Calculated properties

TiV2C3 [P-3m1, trigonal] by PBEsol → formation energy -0.7 eV/atom
ReAlGe [I4mm, tetragonal] by r²SCAN → formation energy -0.3 eV/atom
BaMg2Te3 [Cmcm, orthorhombic] by r²SCAN → formation energy -1.4 eV/atom
IrAsS [Pca21, orthorhombic] by r2SCAN+rVV10 → formation energy -0.7 eV/atom
Sr11Sb10 [Immm, orthorhombic] by r2SCAN+rVV10 → formation energy -1.2 eV/atom
Ti3N2Se [P63/mmc, hexagonal] by r²SCAN → formation energy -1.6 eV/atom
titanium tin carbide MAX phase [P63/mmc, hexagonal] by PBEsol → formation energy -0.8 eV/atom
Hg2CdS3 [C2, monoclinic] by HSE06 → formation energy -0.4 eV/atom
Ti4NbO5 [P4/mmm, tetragonal] by r²SCAN → formation energy -2.6 eV/atom
trisodium phosphate [Pmn21, orthorhombic] by r²SCAN → formation energy -2.4 eV/atom; vs observed: Na3PO4 (P-421c): formation enthalpy = -457 kcal/mol (298 K)
HfZr6TaN8 [Fm-3m, cubic] by PBEsol → formation energy -1.8 eV/atom
Bi2ZrO4Cl2 [I4/mmm, tetragonal] by r²SCAN → formation energy -2.1 eV/atom